Compound & System & expt. & Theory & Polycrystalline Poisson's ratio ν (Hill average) & Polycrystalline longitudinal sound velocity [km s⁻¹] & Transverse wave speed c$_{T}$ in a polycrystalline solid [km s⁻¹] & Debye temperature from elastic constants [K] \\
\hline
antifluorite magnesium stannide & P = 0.5 GPa & Mg2Sn (Fm-3m) at ambient pressure: Debye temperature = 240 K & DFT (PBEsol) & 0.238 & 4.819 & 2.827 & 318.1 \\
cubic distrontium silicide & - & - & DFT (PBEsol) & 0.254 & 4.185 & 2.404 & 241.4 \\